Calculated properties

BeTlCl3 (110) (space group #12), 20.4-Å-thick slab / r²SCAN / CBM depth below vacuum 2.56 eV
BaBePH (space group P3m1), (11-20) surface, 17.9 Å film / r²SCAN / CBM depth below vacuum 2.05 eV
PbSnSTe (space group Cm), (010) surface, 10.7 Å film / HISS / CBM depth below vacuum 3.88 eV
corundum-type V2O3 (11-20), 9.5-Å-thick slab / HSE (remark: doubtful) / CBM depth below vacuum 4.18 eV